Compound; Symmetry; System; Functional; Outer atoms move out from slab middle (Ge) [Å]
CoGe2; Cmce; (110) surface, ending in Ge over Co; DFT-r2SCAN; -0.03